Compound	Space group	Case	Functional	Remark	Result
a-SiO₂ with an OH site density of 4.1 sites/nm²	-	tricarbonyl(cycloheptatriene)molybdenum adsorbed on a full inhibitor layer of bis(dimethylamino)dimethylsilane (bound by SiMe2(NMe2)2 + H* → SiC4H12N* + C2H7N; 2.1 per nm²), cell footprint 1.45 nm²	transition-state theory on HSE06-D3(BJ)//r²SCAN+rVV10	not checked against measurements; one patch of a glass that a learned potential made; the slab has a lower form; with estimated vibrations	Arrhenius activation energy of molecular desorption (250 °C) 0.77 eV; log10 of the rate constant of molecular desorption in s⁻¹ (150 °C) 8.7; log10 of the rate constant of molecular desorption in s⁻¹ (250 °C) 10.5; log10 of the rate constant of molecular desorption in s⁻¹ (350 °C) 11.7
N dangling bond (backed by two Si) near the interface of Si₃N₄ on the polar faces of GaN	-	1.8 Å into the amorphous Si3N4 from interface 2, the N face, (000-1), of GaN against Si3N4, total charge 0, reaction: N-H → bare N + H on a nearby anion	RPBE + transition-state theory with a kT/h prefactor	one path at one site in one model; not checked against measurements	log10 of the zero-point-corrected forward rate per second (at 125 °C) 2.1; log10 of the zero-point-corrected forward rate per second (at 400 °C) 6.8; log10 of the zero-point-corrected reverse rate per second (at 125 °C) 3.6; log10 of the zero-point-corrected reverse rate per second (at 400 °C) 7.7
SiH₂F₂_ad → SiH₂F_ad + F_ad on RhSi(011) (MnP-type, Si-terminated, axes b < a < c)	-	-	rev-vdW-DF2	further bonds break past the saddle	Si-F distance in the transition state (breaking bond) 2.20 Å; magnitude of the transition state's imaginary frequency (rigid slab) 386 cm-1; net Bader charge on the adsorbate in the transition state -0.39 e; zero-point correction to the forward barrier -0.03 eV
the gas-phase dissociative electron attachment e⁻ + GaHI2 → GaHI + I⁻	-	-	r²SCAN-D4//ωB97X-D3(BJ)	not checked against measurements	thermochemical threshold energy at 0 K -0.01 eV
(3-aminopropyl)triethoxysilane adsorbed on bare Mo(110)	-	molecular adsorption, coverage 0.65 nm⁻²	r²SCAN+rVV10	-	deformation energy of the surface 0.20 eV; deformation energy of the adsorbate 0.98 eV; interaction energy of the deformed adsorbate and surface -3.98 eV; nonlocal dispersion term of the adsorption energy -1.16 eV
wurtzite-phase ZnO(0001) hydroxylated to a coverage of 5.6 bridge-bonded OH per nm²	-	reaction HfCl4 → HfCl3* + Cl*, cell footprint 1.08 nm²	ωB97M-V//r²SCAN+rVV10	not checked against measurements; the polar slab has an unscreened field	reaction energy (from the separated reactants to the adsorbed products) -3.59 eV
bare (1̄11)-oriented monoclinic HfO₂ surface	-	ordered monolayer of the amine C6H7N (R-NH2 → RNH2*, R = phenyl)	optB88-vdW on rev-vdW-DF2 geometries	this kind of calculation missed its lab check; at one density or more, protons moved, so the layer isn't quite the equation's product	packing density with the lowest energy per molecule (out of 2.29 and 4.58) 2.29 molecules/nm²
one hydrogen atom introduced into the amorphous Pd₈₀Si₂₀ structure	-	one cell, deepest site, neighbors: Pd (1.78 Å), Pd (1.81 Å), Pd (1.85 Å), Pd (1.87 Å), ZPE excluded	r²SCAN	this method missed its lab check on diffusion barriers; a learned potential made the glass	solution energy at the most stable site (per atom, from H2 gas) -0.15 eV
zinc indium gallium oxide (ZnInGaO₄)	R3m, no. 160	Sb_Ga center, ordered model, q = 0, defect density 1e20 cm⁻³, orientational average	HSE06 (partly with r²SCAN force constants) + T-matrix and Boltzmann transport	the same calculation in r2SCAN missed its lab check; the real, disordered material conducts heat much less well	lattice thermal conductivity at 300 K (with only the defect's mass change) 24.4 W/(m K); lattice thermal conductivity at 300 K (with only the defect's force-constant change) 17.1 W/(m K)
Pt	Fm-3m	Mg migration by the vacancy mechanism, path: the lowest for long-range travel, on Pt's site, paired with a vacancy of Pt	PBEsol	a rival form or path lies close; this method missed its lab check	lowest principal value of the saddle's elastic dipole less the ground state's orientation average (positive if it expands the crystal) 0.0 eV; middle principal value of the saddle's elastic dipole less the ground state's orientation average (positive if it expands the crystal) 4.3 eV; highest principal value of the saddle's elastic dipole less the ground state's orientation average (positive if it expands the crystal) 12.7 eV
4H-SiC	-	Na_Si center, 4H polytype, quasi-cubic Si site, charge q = 0, spin moment 3 μB, isotropic average	r²SCAN + T-matrix and Boltzmann transport	this method missed its lab check; leaves out scattering by the defect's spin or reorientation; the change in the bonds probably reaches beyond the atoms calculated	threshold defect concentration (lowering the lattice thermal conductivity at 300 K by 10%) 2.9e+18 cm⁻³; threshold defect concentration (lowering the lattice thermal conductivity at 300 K by 50%) 5.9e+19 cm⁻³
crystalline AlF₃	R-3c	etch reaction AlF3(s) + C2H6(g) → AlF2(C2H5)(g) + HF(g)	rev-vdW-DF2//r²SCAN+rVV10	only r2SCAN+rVV10 has a lab check's verdict	overall reaction energy per atom removed 4.59 eV
amorphous Si₂₈B₂₄N₅₄C₈H₁₀ cell representing SiBCN with 8 at.% H	-	reaction Si-C + H2O → Si-OH + H-C of one molecule with one Si-C bond, for the bond that gave the lowest TS in the search	r²SCAN on r²SCAN+rVV10 geometries	barely checked against measurements; the glass is a bond-switching model; this glass's gap and easiest reactions may be those of defects; probably about 0.2 eV too low, to judge by coupled cluster on molecules; the molecule may have easier ways to react; a higher saddle may lie on the way	activation barrier (from the molecule's lowest state beside the bond) 0.34 eV
a free-standing (001) film of 4 cation layers cut from polar orthorhombic (Pca21) ZrO2	-	polar axis c, with 2 H2O taken up on each face and 1 × (H⁺ taken off on the positive face and H⁺ added on the negative face) per 27 Å² cell	r²SCAN on r²SCAN+rVV10 geometries	not checked against measurements; rough, as the bare film leaves this phase	energy change from the bare film (per cell, taking up H2O, negative if favorable) -5.598 eV
amorphous multicomponent oxide with In, Ga and Zn cations in a mole ratio of 1:3:6	-	Zn atom (bonded to 4 O; to 3 O without the defect; 3.68 Å from the defect) at interstitial H (charge +1; as a hydroxyl; nearest metals Ga at 2.4 Å, Zn at 2.4 Å, Zn at 2.6 Å, Ga at 3.2 Å and Zn at 3.4 Å)	r²SCAN	not checked against measurements; a learned potential made the glass; without the cell's charged background, about 0.2 eV higher per unit of positive charge; with the core hole its sign may differ	initial-state Zn 1s binding-energy shift (relative to its element's mean in the defect-free film) -0.04 eV; initial-state Zn 1s binding-energy shift (relative to the same atom without the defect) -0.29 eV
gallium nitride (GaN)	-	Hᵢ–Ge_Ga pair, total magnetic moment 1 μB for q = +1 and 0 μB for q = 0, metastable configuration at q = 0	r²SCAN + one-dimensional multiphonon theory with HSE06 coupling	one charge is never the lowest (negative U); the pair isn't bound at some charges; other routes probably dominate; such values missed their lab check badly, and real capture can be far faster	direct multiphonon capture cross-section at 300 K (hole capture at charge 0) 5.1e-22 cm²
gas-phase dissociation Ir(Me-amd)2 → Ir(Me-amd) + Me-amd	-	Me-amd: N,N'-dimethylacetamidinato	B2GP-PLYP-D3(BJ)//ωB97X-D3(BJ)	not checked against measurements	bond dissociation energy at 0 K 5.15 eV
Al₃Ti intermetallic	I4/mmm, no. 139	freestanding [110]-oriented nanowire, 0.61 nm in diameter,, D022 structure, 10 atoms per repeat, as Al7Ti3	RPBE on rescaled r²SCAN geometries	-	largest atomic magnetic moment 1.09 μB; lowest atomic magnetic moment (negative if opposed to the largest) -0.01 μB; net sum of the atomic magnetic moments (per 10-atom cell) 2.63 μB
reaction of an adsorbed hydrogen atom with TiCl₄* to produce surface-bound TiCl₃ and HCl species on the Si-terminated C49-TiSi₂(021) facet (unit cell with a < c < b)	-	-	optB88-vdW//rev-vdW-DF2	the same calculation in rev-vdW-DF2 missed its lab check; the path may rise further; only an estimate, as no saddle converged	activation barrier from the separately adsorbed reactants 0.58 eV
gaseous RuI(CO)2	-	name: dicarbonyliodoruthenium	ωB97X-D3(BJ)	-	Hirshfeld spin population on each carbonyl ligand 0.00
supported Ta_4 cluster on bare TaC(100)	-	no chemical reaction with the support	RPBE	the same calculation in r2SCAN+rVV10 missed its lab check	energy of the heaped or upright form less the flat-lying form 2.77 eV
Mn substituting for Cu at the (101)[010] symmetric tilt grain boundary in θ-CuAl2	-	1.08 solute atoms per nm²	r²SCAN + Landauer transport	this method missed its lab check on pure metals' clean boundaries; a lower structure of the clean boundary exists; the solute hardly binds there; the solute's site lies off the boundary plane; what a magnetic solute adds depends strongly on the functional; the functionals differ on the solute's moment; may not be converged	specific resistance added to the clean boundary's 0.090 fΩ m²; specific resistance 0.759 fΩ m²; mean electron reflection probability 42.6 %; Landauer conductance per area 0.5609 ×10¹⁵ S/m²
rhombohedral YOF	-	Hf_Y center	r²SCAN	this charge state isn't settled	distance from the Hf atom to its nearest neighbour, O (charge 0) 2.07 Å; displacement of the Hf atom from the lattice site (charge 0) 0.24 Å; distance from the Hf atom to its nearest neighbour, O (charge -1) 2.01 Å; displacement of the Hf atom from the lattice site (charge -1) 0.13 Å
amorphous multicomponent oxide with In, Ga and Zn cations in a mole ratio of 1:3:2	-	In atom (bonded to 6 O at 2.10 to 2.40 Å), pristine structure from quench run 3	HSE06 on r²SCAN geometries	such values missed their lab check, which had only other elements; a learned potential made the glass	quadrupole coupling C_Q of ¹¹⁵In -186 MHz
the Si-terminated fluorite CoSi2(111) / 4 atomic planes of hcp Ru(0001) / Si-terminated fluorite CoSi2(111) junction	-	listed from the bottom up, matched at 7:13:7 surface cells, strained by up to 1.3%, each crystal's close-packed rows turned from the last one's by 5° then 5°, the two leads aligned	r²SCAN	this method missed its lab check; an idealized interface	work of adhesion (between the Ru and the upper CoSi2) 3.89 J/m²
bare CoSi₂(111) slab whose topmost trilayer is Si–Co–Si	-	Co atom (in C2CoNO3; bonded to N and 2 C, and to Si and Co of the surface) of reacted Co(CO)3(NO) (split into C2CoNO3 (on Co and Si) and CO (on Co)), surface concentration Γ = 0.91 nm⁻²	r²SCAN ΔSCF on r²SCAN+rVV10 geometries	its lab check passed, but had no case like this; its calibration, in a metal, may not carry over; other products may be lower; less sure for a transition metal in a compound	core-level Co 2p3/2 binding energy (from the Fermi level, calibrated to one measured line) 779.95 eV
Ru on the Al sublattice at the Σ5 (210)[001] symmetric tilt GB of Cu3Au-type Al₃Sc	-	1 solute atom per 1.12 nm²	r²SCAN	not checked against measurements	segregation energy from a substitutional site in bulk Al3Sc (negative if bound) (most stable site) -0.97 eV
amorphous In-Ga-Zn oxide (In:Ga:Zn = 1:2:1)	-	O atom (bonded to 2 Ga and 1 Zn; 2.56 Å from the defect) at interstitial H (charge -1; as H on metal; nearest metals In at 1.8 Å, Ga at 2.2 Å, Ga at 2.7 Å, Zn at 3.1 Å and In at 3.1 Å)	HSE06 on r²SCAN geometries	such values missed their lab check; a learned potential made the glass; usually not the lowest form at this charge	quadrupole coupling C_Q of ¹⁷O 4.53 MHz
H-covered Si(001)-2×1	-	reaction H* + H* → H2(g) (recombinative desorption) at the two atoms of one dimer (Si-H and Ge-H), cell cross-section 2.36 nm² parallel to the surface	ωB97M-V//r²SCAN+rVV10	not checked against measurements; other bonds change too; the surface rearranged as it relaxed	reaction energy (to the separated products) 2.00 eV; reaction energy (to the adsorbed products, before desorption) 1.90 eV; desorption energy of the gaseous product 0.10 eV
Ir	Fm3̄m, no. 225	unsupported (100) film with a thickness of 1.16 nm, made, 6 layers of atoms, upper face decorated with ordered oxygen adatoms (6.7 nm⁻²), J ∥ [011], T = 300 K	PBEsol on rescaled r²SCAN geometries	not checked against measurements	ballistic conductance per width (Fermi level shifted by -0.2 eV) 18.6 G₀/nm; ballistic conductance per width (Fermi level shifted by -0.1 eV) 18.2 G₀/nm; ballistic conductance per width (Fermi level shifted by +0.1 eV) 19.5 G₀/nm; ballistic conductance per width (Fermi level shifted by +0.2 eV) 18.4 G₀/nm
tetragonal (P42/nmc) ZrO2 with Lu on 6.25% of the cation sites and compensating vacancies on 1.56% of the O sites	-	clamped to the polar phase's (001) plane at 0% biaxial strain, in its own lowest orientation, one quasi-random Zr30Lu2O63 cell	r²SCAN	the same calculation in r2SCAN+rVV10 missed its lab check	mean static permittivity (at fixed strain) 51.2; static permittivity normal to the film (at fixed strain, with its fourfold axis in the film's plane) 67.9; lowest principal static permittivity (at fixed strain) 19.6; middle principal static permittivity (at fixed strain) 61.1; highest principal static permittivity (at fixed strain) 72.9
clean Cu(111) surface	-	reaction [C6H5S]* + Ru(tmm)(CO)3 → [C6H5S]Ru(tmm)(CO)2* + CO (Ru(tmm)(CO)3 = tricarbonyl(trimethylenemethane)ruthenium) at a full inhibitor layer of benzenethiol (bound by PhSH → C6H5S* + ½ H2; 5.4 per nm²), less one molecule per cell,, 10 Pa gas pressure, 1.48 nm² cell	transition-state theory on r²SCAN+rVV10	not checked against measurements; a lower path may exist; from a constrained structure, not a true saddle; the final products' energy is unknown; with estimated vibrations	log10 of the net rate per site in s⁻¹, ignoring competing reactions (150 °C) -49.6; log10 of the net rate per site in s⁻¹, ignoring competing reactions (250 °C) -40.3; log10 of the net rate per site in s⁻¹, ignoring competing reactions (350 °C) -33.9